First-principles data

DFT-r2SCAN predicts that rhombohedral Ag2NiRu in R3m, No. 160 has a density of states within about 0.2 eV of the Fermi level of 0.930 states/eV per atom and a mean Fermi velocity of 3.549 10⁵ m/s.
SCAN gives cotunnite (PbCl2) in Pnma, No. 62 a hole mass (harmonic mean over directions) of 2.014 m_e.